1. bare Mo(110), CF3C2H4SH adsorbed, 1.12 nm² cell: r2SCAN+rVV10 shortest distance from the molecule's S to the surface's Mo 2.43 Å, net Bader charge of the adsorbed molecule -0.24 e